HSE06 on r2SCAN geometries predicts that an In atom (bonded to 6 O; 3.28 Å from the defect) at interstitial H (charge +1; as a hydroxyl; nearest metals In at 2.6 Å, In at 2.6 Å, In at 2.6 Å, In at 2.8 Å and In at 3.2 Å) in amorphous ternary oxide containing indium and gallium in a mole ratio of 3 to 1 (remark: such values missed their lab check, which had only other elements; a learned potential made the glass; includes a lasting rearrangement of the glass) has a ¹¹⁵In quadrupole coupling C_Q (eQV_zz/h) of 225 MHz.
LAK on r2SCAN geometries gives an In atom (bonded to 5 O; to 6 O without the defect; 1.99 Å from the defect) at an O vacancy with one H 2.9 Å away (charge -1; as H on metal; the missing O was bonded to 2 In, 1 Ga and 1 Zn; the metals nearest to the vacant site are Ga at 1.4 Å, In at 2.0 Å, In at 2.2 Å, Zn at 2.4 Å and Ga at 3.2 Å) in amorphous In-Ga-Zn oxide (In:Ga:Zn = 3:1:1) (remark: such values missed their lab check, which had only other elements; a learned potential made the glass; the structure isn't a minimum in HSE06; it may ionize in a larger cell; metals trap two of the electrons, and in HSE06 such forms are almost never as stable as charge +1) a ¹¹⁵In quadrupole coupling C_Q (eQV_zz/h) of 217 MHz.
HSE06 on r2SCAN geometries predicts that an In atom (bonded to 6 O; 3.91 Å from the defect) at an O vacancy holding one H (charge -1; as H on metal; the missing O was bonded to 3 In; nearest metals In at 1.7 Å, In at 1.9 Å, In at 2.2 Å, In at 3.3 Å and In at 3.7 Å) in amorphous In2O3 (remark: such values missed their lab check, which had only other elements; a learned potential made the glass; the structure isn't a minimum in HSE06; it may ionize in a larger cell; metals trap two of the electrons, and in HSE06 such forms are almost never as stable as charge +1) has a ¹¹⁵In quadrupole coupling C_Q (eQV_zz/h) of 275 MHz.
LAK on r2SCAN geometries gives an In atom (bonded to 5 O at 2.07 to 2.32 Å) in amorphous ternary oxide containing indium and zinc in a mole ratio of 5 to 1 (sample 6, generated by quenching, no defect introduced) (remark: such values missed their lab check, which had only other elements; a learned potential made the glass) a ¹¹⁵In quadrupole coupling C_Q (eQV_zz/h) of -244 MHz.
r2SCAN meta-GGA gives an In atom (bonded to 5 O; 3.46 Å from the defect) at an O vacancy holding one H (charge +1; as H on metal; the missing O was bonded to 1 In and 2 Ga; nearest metals Ga at 1.6 Å, In at 2.5 Å, Ga at 2.8 Å, Ga at 2.8 Å and In at 3.2 Å) in amorphous In-Ga-Zn-O (In:Ga:Zn = 2:3:1) (remark: such values missed their lab check, which had only other elements; a learned potential made the glass; includes a lasting rearrangement of the glass) a ¹¹⁵In quadrupole coupling C_Q (eQV_zz/h) of -244 MHz and an asymmetry parameter η of the electric field gradient tensor of 0.69.
HSE06 on r2SCAN geometries gives an In atom (bonded to 6 O; 3.95 Å from the defect) at an O vacancy with one H 2.5 Å away (charge -1; as H on metal; the missing O was bonded to 2 In, 1 Ga and 1 Zn; the metals nearest to the vacant site are In at 1.8 Å, In at 1.9 Å, In at 2.7 Å, In at 3.3 Å and Ga at 3.6 Å) in amorphous In-Ga-Zn-O (In:Ga:Zn = 5:1:3) (remark: such values missed their lab check, which had only other elements; a learned potential made the glass; it may ionize in a larger cell; metals trap two of the electrons, and in HSE06 such forms are almost never as stable as charge +1) a ¹¹⁵In quadrupole coupling C_Q (eQV_zz/h) of -243 MHz.
HSE06 on r2SCAN geometries gives an In atom (neighbours O at 2.13, 2.13, 2.18, 2.21 and 2.23 Å; H at 1.86 Å; nearest metal Ga at 3.13 Å; 1.86 Å from the defect) at an O vacancy with one H 4.1 Å away (charge -1; as H on metal; the missing O was bonded to 3 In and 1 Ga; the metals nearest to the vacant site are In at 1.6 Å, In at 1.7 Å, In at 2.5 Å, In at 3.3 Å and In at 3.4 Å) in amorphous In-Ga-Zn-O (In:Ga:Zn = 4:1:1) (remark: such values missed their lab check, which had only other elements; a learned potential made the glass; it may ionize in a larger cell; metals trap two of the electrons, and in HSE06 such forms are almost never as stable as charge +1; the sign means little, as η is near 1) a ¹¹⁵In quadrupole coupling C_Q (eQV_zz/h) of -117 MHz and an asymmetry parameter η of the electric field gradient tensor of 0.96.
r2SCAN meta-GGA predicts that an In atom (with a share of the trapped electrons; neighbours O at 2.16, 2.17, 2.25, 2.26 and 2.61 Å; nearest metal Zn at 2.62 Å; 2.06 Å from the defect) at an O vacancy (charge 0; the missing O was bonded to 2 In and 1 Zn; nearest metals Zn at 1.3 Å, In at 2.1 Å, In at 2.2 Å, Ga at 2.9 Å and Ga at 3.0 Å) in amorphous In-Ga-Zn-O (In:Ga:Zn = 2:1:3) (remark: such values missed their lab check, which had only other elements; a learned potential made the glass) has a ¹¹⁵In quadrupole coupling C_Q (eQV_zz/h) of 261 MHz and an asymmetry parameter η of the electric field gradient tensor of 0.70.
r2SCAN meta-GGA gives an In atom (bonded to 6 O; 3.96 Å from the defect) at an O vacancy (charge 0; the missing O was bonded to 2 Ga; nearest metals Ga at 1.7 Å, Ga at 1.7 Å, Zn at 2.7 Å, Ga at 2.9 Å and Zn at 3.1 Å) in amorphous In-Ga-Zn-O (In:Ga:Zn = 1:4:1) (remark: such values missed their lab check, which had only other elements; a learned potential made the glass) a ¹¹⁵In quadrupole coupling C_Q (eQV_zz/h) of 256 MHz and an asymmetry parameter η of the electric field gradient tensor of 0.66.
HSE06 on r2SCAN geometries gives an In atom (bonded to 6 O; 3.30 Å from the defect) at an O vacancy holding two H (charge +2; as one H on metal and a hydroxyl; the missing O was bonded to 2 In and 2 Zn; nearest metals Zn at 1.9 Å, In at 2.4 Å, Zn at 2.7 Å, In at 2.7 Å and Zn at 3.1 Å) in amorphous In-Zn oxide (In:Zn = 1:2) (remark: such values missed their lab check, which had only other elements; a learned potential made the glass) a ¹¹⁵In quadrupole coupling C_Q (eQV_zz/h) of 183 MHz.
HSE06 on r2SCAN geometries gives an In atom (bonded to 6 O; 3.63 Å from the defect) at interstitial H (charge +1; as a hydroxyl; nearest metals In at 2.5 Å, In at 2.6 Å, Ga at 2.6 Å, In at 3.0 Å and In at 3.3 Å) in amorphous ternary oxide containing indium and gallium in a mole ratio of 2 to 1 (remark: such values missed their lab check, which had only other elements; a learned potential made the glass) a ¹¹⁵In quadrupole coupling C_Q (eQV_zz/h) of -206 MHz.
LAK on r2SCAN geometries predicts that an In atom (bonded to 5 O at 2.08 to 2.24 Å) in amorphous ternary oxide containing indium and gallium in a mole ratio of 1 to 1 (sample 7, generated by quenching, no defect introduced) (remark: such values missed their lab check, which had only other elements; a learned potential made the glass; the sign means little, as η is near 1) has a ¹¹⁵In quadrupole coupling C_Q (eQV_zz/h) of 229 MHz.
HSE06 on r2SCAN geometries gives an In atom (bonded to 5 O; to 6 O without the defect; 2.45 Å from the defect) at an O vacancy holding two H (charge +2; as one H on metal and a hydroxyl; the missing O was bonded to 4 In; nearest metals In at 1.9 Å, In at 2.0 Å, In at 2.4 Å, In at 2.6 Å and In at 3.3 Å) in amorphous In-Zn oxide (In:Zn = 2:1) (remark: such values missed their lab check, which had only other elements; a learned potential made the glass; includes a lasting rearrangement of the glass) a ¹¹⁵In quadrupole coupling C_Q (eQV_zz/h) of 282 MHz.
LAK on r2SCAN geometries gives an In atom (with a share of the trapped electrons; neighbours O at 2.15, 2.21, 2.27, 2.36 and 2.36 Å; nearest metal In at 2.74 Å; 2.72 Å from the defect) at interstitial H (charge -1; as a hydroxyl; nearest metals Ga at 2.4 Å, In at 2.6 Å, In at 2.7 Å, In at 2.7 Å and In at 3.2 Å) in amorphous In-Ga-Zn-O (In:Ga:Zn = 10:1:1) (remark: such values missed their lab check, which had only other elements; a learned potential made the glass; metals trap two of the electrons, and in HSE06 such forms are almost never as stable as charge +1; includes a lasting rearrangement of the glass) a ¹¹⁵In quadrupole coupling C_Q (eQV_zz/h) of 189 MHz and an asymmetry parameter η of the electric field gradient tensor of 0.59.
r2SCAN with semicore states predicts that an In atom (bonded to 5 O at 2.11 to 2.18 Å) in amorphous ternary oxide containing indium and zinc in a mole ratio of 1 to 1 (sample 6, generated by quenching, no defect introduced) (remark: such values missed their lab check, which had only other elements; a learned potential made the glass) has a ¹¹⁵In quadrupole coupling C_Q (eQV_zz/h) of 158 MHz.
r2SCAN meta-GGA predicts that an In atom (bonded to 5 O; 2.81 Å from the defect) at interstitial H (charge -1; as a hydroxyl; nearest metals Zn at 2.6 Å, In at 2.8 Å, Ga at 2.8 Å, In at 2.8 Å and Zn at 2.9 Å) in amorphous In-Ga-Zn-O (In:Ga:Zn = 3:1:2) (remark: such values missed their lab check, which had only other elements; a learned potential made the glass; it may ionize in a larger cell; metals trap two of the electrons, and in HSE06 such forms are almost never as stable as charge +1) has a ¹¹⁵In quadrupole coupling C_Q (eQV_zz/h) of 127 MHz and an asymmetry parameter η of the electric field gradient tensor of 0.56.
HSE06 on r2SCAN geometries predicts that an In atom (bonded to 4 O; 3.82 Å from the defect) at an O vacancy (charge +2; the missing O was bonded to 1 In, 1 Ga and 1 Zn; nearest metals Zn at 2.7 Å, Zn at 2.7 Å, Ga at 2.8 Å, In at 3.1 Å and Ga at 3.6 Å) in amorphous In-Ga-Zn-O (In:Ga:Zn = 2:1:2) (remark: such values missed their lab check, which had only other elements; a learned potential made the glass; includes a lasting rearrangement of the glass; the sign means little, as η is near 1) has a ¹¹⁵In quadrupole coupling C_Q (eQV_zz/h) of 179 MHz.
r2SCAN meta-GGA gives an In atom (with a share of the trapped electrons; neighbours O at 2.13, 2.24, 2.32 and 2.38 Å; nearest metal In at 2.84 Å; 3.28 Å from the defect) at interstitial H (charge -1; as a hydroxyl; nearest metals In at 2.7 Å, Zn at 2.7 Å, Ga at 2.8 Å, Zn at 2.8 Å and Zn at 3.3 Å) in amorphous In-Ga-Zn-O (In:Ga:Zn = 5:1:6) (remark: such values missed their lab check, which had only other elements; a learned potential made the glass; it may ionize in a larger cell; metals trap two of the electrons, and in HSE06 such forms are almost never as stable as charge +1) a ¹¹⁵In quadrupole coupling C_Q (eQV_zz/h) of -304 MHz and an asymmetry parameter η of the electric field gradient tensor of 0.44.
HSE06 on r2SCAN geometries predicts that an In atom (bonded to 5 O; to 6 O without the defect; 2.12 Å from the defect) at an O vacancy with one H 2.5 Å away (charge -1; as H on metal; the missing O was bonded to 1 In and 3 Zn; the metals nearest to the vacant site are Zn at 1.5 Å, Zn at 1.7 Å, In at 2.1 Å, Zn at 2.1 Å and Zn at 3.1 Å) in amorphous ternary oxide containing indium and zinc in a mole ratio of 1 to 3 (remark: such values missed their lab check, which had only other elements; a learned potential made the glass; it may ionize in a larger cell; metals trap two of the electrons, and in HSE06 such forms are almost never as stable as charge +1) has a ¹¹⁵In quadrupole coupling C_Q (eQV_zz/h) of -115 MHz.
HSE06 on r2SCAN geometries predicts that an In atom (bonded to 4 O and 1 H; to 5 O without the defect; 2.26 Å from the defect) at an O vacancy holding one H (charge +1; as H on metal; the missing O was bonded to 1 In and 3 Ga; nearest metals Ga at 1.9 Å, Ga at 1.9 Å, Ga at 2.2 Å, In at 2.3 Å and Ga at 3.4 Å) in amorphous In-Ga oxide (In:Ga = 1:2) (remark: such values missed their lab check, which had only other elements; a learned potential made the glass) has a ¹¹⁵In quadrupole coupling C_Q (eQV_zz/h) of 130 MHz.
r2SCAN meta-GGA predicts that an In atom (bonded to 6 O; 3.98 Å from the defect) at an O vacancy holding two H (charge +2; as one H on metal and a hydroxyl; the missing O was bonded to 1 In and 2 Ga; nearest metals Ga at 1.8 Å, Ga at 1.9 Å, In at 2.5 Å, Ga at 3.2 Å and Ga at 3.6 Å) in amorphous ternary oxide containing indium and gallium in a mole ratio of 1 to 5 (remark: such values missed their lab check, which had only other elements; a learned potential made the glass) has a ¹¹⁵In quadrupole coupling C_Q (eQV_zz/h) of 195 MHz and an asymmetry parameter η of the electric field gradient tensor of 0.76.
HSE06 on r2SCAN geometries predicts that an In atom (bonded to 5 O; 3.35 Å from the defect) at an O vacancy holding one H (charge +1; as H on metal; the missing O was bonded to 4 Zn; nearest metals Zn at 1.9 Å, Zn at 2.0 Å, Zn at 2.2 Å, Zn at 2.3 Å and Zn at 2.7 Å) in amorphous ternary oxide containing indium and zinc in a mole ratio of 1 to 5 (remark: such values missed their lab check, which had only other elements; a learned potential made the glass) has a ¹¹⁵In quadrupole coupling C_Q (eQV_zz/h) of -168 MHz.
r2SCAN with semicore states predicts that an In atom (bonded to 5 O at 2.06 to 2.30 Å) in amorphous In-Ga-Zn-O (In:Ga:Zn = 1:2:1) (sample 7, generated by quenching, no defect introduced) (remark: such values missed their lab check, which had only other elements; a learned potential made the glass) has a ¹¹⁵In quadrupole coupling C_Q (eQV_zz/h) of 249 MHz.